{"compound": "metatelluric acid", "space_group": "P2₁/c, No. 14", "method": "r2SCAN+rVV10", "energy of formation [eV/atom]": -1.04}
{"compound": "thallium magnesium fluoride (Tl₂MgF₄)", "space_group": "I4/mmm, No. 139", "method": "r²SCAN", "density [g/cm³]": 7.40, "energy above competing phases [meV/atom]": -9, "cohesive energy [eV/atom]": 4.08}